Compound & Method & Remark & Molar enthalpy of reaction at 298 K [kJ/mol] \\
\hline
gas-phase reaction Al(C2H5)2Cl → AlH(C2H5)Cl + C2H4 & ωB97M(2)//PBE0-D3(BJ) & the same calculation in ωB97M-V missed its lab check & 124.7 \\